Computed values

r²SCAN+rVV10 gives the etch step HBr(g) → Br (on 1 Al) + H (on 1 O) (HBr splitting its H-Br bond, starting over Al and O) on α-Al2O3(1-102) hydroxylated to 4.1 terminal OH and 4.1 bridging OH per nm² (supercell cross-section 1.22 nm²) (remark: not checked against measurements; no saddle was found) a kinetic barrier from the starting point of the reaction pathway of 0.00 eV.
r²SCAN+rVV10 with HSE06 band edges gives a tantalum interstitial defect (Ta_{i}) in tellurobismuthite (dibismuth tritelluride) (under the most favourable growth conditions for the dopant, Δμ_Ta = -0.38 eV relative to the elemental phase) (remark: a lower state may be missing; not checked against measurements) a formation energy E_f of the defect with charge +4 for a Fermi level at the top of the valence band of 0.32 eV, a formation energy E_f of the defect with charge +3 for a Fermi level at the top of the valence band of 0.60 eV, a formation energy E_f of the defect with charge +2 for a Fermi level at the top of the valence band of 1.21 eV, a formation energy E_f of the defect with charge +1 for a Fermi level at the top of the valence band of 2.02 eV, a formation energy E_f of the defect with charge -1 for a Fermi level at the top of the valence band of 4.01 eV and a formation energy with the Fermi level at midgap of 1.87 eV.
DD-PBE0 on r²SCAN+rVV10 geometries predicts that a (110) superlattice of perovskite BaTiO3 and CaTiO3 (1 and 1 cation planes in turn, stress-free, space group Amm2) (remark: not checked against measurements; functionals give different forms of the perovskite cell) has a calculated energy band gap of 3.8 eV.
rev-vdW-DF2 gives the HCN* → CN* + H* step on an Ir(111) surface pre-dosed with 6.8 CN per nm² (cell cross-section 1.03 nm^2) (remark: this method missed its lab check on clean surfaces' barriers; the layer rearranges into a higher form than its reference, and a lower one may exist; the barrier may be too high, as the path starts above the reactants' lowest state; the search may have missed a lower arrangement of the layer) a reverse activation energy relative to the separately adsorbed products of 0.60 eV.
r2SCAN gives an iridium atom occupying a tin lattice site (Ir_{Sn}) in rutile tin(IV) oxide in P42/mnm (energetically preferred configuration in each charge state) (remark: the supercell may bias an open shell's anisotropy; not checked against measurements) a rate of change of formation energy with (001) in-plane biaxial tensile strain at charge 0 of 81 meV/% and a strain coefficient of the formation energy for uniaxial stress along [100], tension positive, charge state q = 0 of 16 meV/%.
r2SCAN gives a Zn atom (bonded to 4 O; 3.39 Å from the defect) at an O vacancy (charge 0; the missing O was bonded to 4 Zn; nearest metals Zn at 1.2 Å, Zn at 1.5 Å, Zn at 2.6 Å, Zn at 3.0 Å and Zn at 3.0 Å) in amorphous In-Zn oxide (In:Zn = 1:3) (remark: not checked against measurements; a learned potential made the glass; it may ionize in a larger cell; includes a lasting rearrangement of the glass; with the core hole its sign may differ) an initial-state zinc 1s core-electron binding energy minus its mean value in the film without defects of 0.17 eV and an initial-state zinc 1s core-electron binding energy minus that of the same atom without the defect of 0.48 eV.
LC-ωPBE-D3(BJ)/SMD//B3LYP-D4 predicts that the H2O2-induced oxidation in water of the Cd–Te linkage in a Cd(OH)(H2O)2–TeH cluster representing CdTe (3 further explicit waters, etchant at 1 mol/L, a second alternative to the lowest path found, multistep oxidation) (remark: this method missed its lab check; rough, as a constrained structure stands in for a saddle; the metal has fewer neighbors than in many solids, so may react far more easily than its film; the metal may hold too few waters; ωB97M-V's barriers on metals are below measured ones) has a Gibbs energy of activation at 25 °C taken as the largest increase from the reactants or any preceding minimum of 132.5 kJ mol⁻¹.
r2SCAN gives an interstitial silver impurity in amorphous hydrogenated carbon (a-C:H, 36% H) (q = -1 e, Fermi level in mid-gap, arithmetic mean over the global-minimum sites of the cells) (remark: not checked against measurements; the glass is a bond-switching model; the glass settled further in some cells) a formation energy in the Ag-rich limit (bulk Ag reference) of 2.92 eV and an E_sol (ref. free Ag atom) of 0.05 eV.
PBEsol predicts that the band of the antisymmetric Ru-C stretch of CH bonded to two C and Ru (mixed with the skeletal bend at CH bonded to two C and Ru; one mode per cell) at the reacting site before the step O-Ru(C5H5)* + H2O + H2O → O-Ru(OH)* + CpH + H2O (earlier: RuCp2 binds at O-H and loses Cp as CpH) on low-cristobalite SiO2(101) (single-silanol coverage: 4.9 nm⁻²) (supercell cross-section 1.6 nm²) has an average bond length for the stretching mode of 2.079 angstrom.
PBEsol ΔSCF on r²SCAN+rVV10 geometries gives a Cl atom (bonded to 3 Co of the surface) of reacted WOCl4 (split into Cl3OW (on Co) and Cl (on Co)) on Co(0001) (clean surface) (coverage = 1.19/nm2) (remark: its lab check passed, but had no case like this; other products may be lower) a BE(Cl 2p3/2) relative to the Fermi edge with single-line experimental calibration of 198.68 eV.
r²SCAN+rVV10 predicts that Ni_3 on OH-covered monoclinic HfO2(-111) (terminal OH: 2.3 nm⁻², bridging OH: 2.3 nm⁻²) (remark: this method missed its lab check; reactions weren't searched for, so a lower one may exist) has an energy of the configuration with broken surface bonds relative to the lowest-energy intact one of -0.73 eV.
r²SCAN+rVV10 predicts that Ca-alloyed RP Sr4Ti3O10 (1 Sr → Ca per 2 f.u.) (at zero stress, P1 phase, undistorted RP axes with a ≤ b) (remark: not checked against measurements; includes local shifts around the defects) has an average polar displacement of Ti along a of 0.002 angstrom, a b component of the average Ti polar displacement of 0.022 angstrom and an average polar shift of Ti in the c direction of 0.002 angstrom.
ωB97M-V/SMD//B3LYP-D4 gives the Si(NH2)2(OH)-NHSiH3 + H3O⁺ acid hydrolysis reaction in water (Si–N cleavage, silicon nitride cluster model) (2 additional explicit H₂O, etchant at 1 mol L⁻¹, associative reaction path) (remark: this method missed its lab check) a Gibbs free energy of the reactant complex relative to the separated reactants at 25 °C of -28.0 kJ mol⁻¹, a relative Gibbs energy of TS1 (Si-O formation, 25 °C, separated reactants taken as zero) of -11.6 kJ mol⁻¹, a free-energy difference at 25 °C (first intermediate, an adduct, minus separated reactants) of -21.8 kJ mol⁻¹, a relative Gibbs energy of TS2 (3 H transfers, 25 °C, separated reactants = 0) of -9.3 kJ mol⁻¹, a G_rel of intermediate 2 (adduct, 25 °C, reference: reactants at infinite separation) of -76.6 kJ mol⁻¹ and a ΔG(INT3, adduct) vs. separated reactants at 25 °C of -41.5 kJ mol⁻¹.
PBEsol on rescaled r²SCAN geometries gives cleavage on the (101) plane of Ga2O3 in C2/m (β-gallia-type structure, axes b < c < a, β = 104°, a corrugated cut whose sides interlock by 1.27 Å, with Ga outermost on both sides) (remark: not checked against measurements; may depend on the slab's thickness; the clean faces are a reconstruction, which may need heat to form) an ideal work of separation to form two surfaces relaxed with (1×1) periodicity of 2.77 J/m^2.
binary-encounter-Bethe (BEB) theory on G0W0 levels//ωB97X-D3(BJ) predicts that gaseous CH2NH2 (name: aminomethyl radical) (remark: not checked against measurements) has a total ionisation cross section σ_ion for 50 eV electrons of 5.59 Å², a total ionisation cross section σ_ion for 70 eV electrons of 5.91 Å², a total ionisation cross section σ_ion for 100 eV electrons of 5.74 Å², a total ionisation cross section σ_ion for 200 eV electrons of 4.56 Å², a total ionisation cross section σ_ion for 500 eV electrons of 2.67 Å² and a total ionisation cross section σ_ion for 1000 eV electrons of 1.62 Å².
RPBE//r²SCAN+rVV10 gives the etch step F(g) → F (on the site's neighbour Si), with the surface's Si-Si parted (the first reaction of F• near the Si-Si back bond of (*Ge)(*Si)(*SiF)SiF; Ge in place of one of the site's Si neighbours) on Si(100)(2×1) with two F atoms per dimer (one on each Si) (supercell cross-section 1.18 nm²) (remark: not checked against measurements) a reaction energy ΔEr (product relative to isolated reactants) of -3.04 eV.
rev-vdW-DF2 gives Al(N(CH3)2)2* + CuCl* → Al(N(CH3)2)2Cl* + Cu* on Al/Cu-terminated η2-CuAl(001), axes b < c < a (remark: this method missed its lab check) a reaction barrier referenced to the separately adsorbed reactants of 1.06 eV.
r²SCAN+rVV10 predicts that Ge+Sn co-substituted ZrO2 with the tetragonal P42/nmc structure (cation-site fractions: 3.12% Ge, 3.12% Sn) (unstressed, disorder represented by a single Zr30GeSnO64 quasirandom cell) has a mass density ρ of 6.107 g/cm^3 and an effective polar vibrational mode frequency of 218 cm-1.
r²SCAN+rVV10 predicts that the Mo(110)/double-layer graphene coincidence interface containing Zn (substitution at the most open Mo site, coverage one solute per 1.12 nm², 16:22 surface-cell coincidence, twist 6.2°, graphene strained -0.1%/-2.6%) (remark: not checked against measurements; an idealized interface, with no sites tried inside the graphene) has a segregation energy from substitutional solution in bulk molybdenum (negative when the solute is bound) of -1.00 eV.
ωB97M-V//ωB97X-D3(BJ) predicts that gaseous PdF(acac) (name: (acetylacetonato)fluoropalladium) has a contribution of carbon 2p atomic orbitals to the molecular orbital that loses an electron on vertical ionization of 51 %, a contribution of oxygen 2p atomic orbitals to the molecular orbital that loses an electron on vertical ionization of 35 %, a contribution of palladium 4d atomic orbitals to the molecular orbital that loses an electron on vertical ionization of 8 % and a √⟨r²⟩ of the orbital emptied upon vertical ionization of 1.9 angstrom.
RPBE//rev-vdW-DF2 gives the reaction Al(C2H5)3(g) + 1/2 [NiCl2]2(g) → Ni(s) + Al(C2H5)Cl2(g) + C2H4(g) + C2H6(g) (remark: this method missed its lab check, putting depositions too far uphill) a ΔE_elec of reaction of -2.83 eV, a reaction free energy at 200 °C with each gas at 1 bar of -3.66 eV, a reaction free energy at 300 °C with each gas at 1 bar of -3.82 eV and a reaction free energy at 400 °C with each gas at 1 bar of -3.97 eV.
r²SCAN on r²SCAN+rVV10 geometries predicts that 2H-MoS2 (P63/mmc) with Re on 2% of the Mo sites (3.7×10²⁰ cm⁻³) (bulk layered crystal, periodic array of neutral dopants, at the undoped r2SCAN+rVV10 lattice, no spin-orbit coupling) (remark: the same calculation in HSE06 missed its lab check) has a free-carrier optical mass for light polarised along c (rigid-band host, equal electron concentration) of 0.757 m_e and a m*_opt ⊥ c (undoped host, rigid bands, same n) of 0.662 m_e.
HSE06 ΔSCF on r²SCAN+rVV10 geometries gives a Hf atom (in C4H13HfN2O; bonded to 2 N and O, and to 3 O of the surface) of the adsorbed product of the step O-Hf(NMe2)3* + H2O → O-Hf(NMe2)2(OH)* + HNMe2 (earlier: Hf(NMe2)4 binds at O-H and loses NMe2 as HNMe2) on hydroxylated (001) surface of monoclinic ZrO2 with 7.5 bridging OH groups per nm² (coverage = 0.93/nm2) (remark: not checked against measurements; the product may have lower forms; less sure for a transition metal in a compound) a Hf 4f7/2 binding energy shift relative to Hf bonded to 4 N in gas-phase Hf(NMe2)4 of 0.48 eV.
LAK on r²SCAN geometries predicts that a Ga atom (neighbours O at 1.82, 1.82, 1.84 and 1.97 Å; nearest metal Zn at 3.06 Å; 5.07 Å from the defect) at an O vacancy holding one H (charge 0; as H on metal; the missing O was bonded to 2 Ga and 1 Zn; nearest metals Ga at 1.8 Å, Zn at 2.0 Å, Ga at 2.4 Å, Ga at 2.6 Å and Zn at 3.2 Å) in amorphous Ga-Zn mixed oxide with a molar Ga-to-Zn ratio of 2:1 (remark: not checked against measurements; a learned potential made the glass; it may ionize in a larger cell; the isotropic part lacks core polarization; this form is never the stable one in HSE06) has an isotropic component of the ⁶⁹Ga hyperfine coupling tensor of 114 MHz, a smallest-magnitude principal component of the ⁶⁹Ga HFC tensor of 111 MHz, an intermediate-magnitude principal value of the ⁶⁹Ga hyperfine tensor of 112 MHz and a ⁶⁹Ga hyperfine principal value (largest in magnitude) of 121 MHz.